Computed values

CsHoS2 (P63/mmc) by r2SCAN+rVV10 => electrons per atom (filled shells, Cs 5p) 5.9, band centre from the valence band top (filled shells, Cs 5p) -7.97 eV, electrons per atom (filled shells, Ho 5d) 1.8, electrons per atom (filled shells, S 3p) 4.9, band centre from the valence band top (filled shells, S 3p) -1.39 eV
V2Y5O12 (#12) by r2SCAN+U shifted to the HSE06 gap => calculated onset above band gap 0.22 eV, onset of direct absorption at 10 per μm 1.91 eV, direct absorption at 589 nm 0.027 per μm, efficiency of an ideal solar cell 0.5 μm thick by direct absorption 9.3 %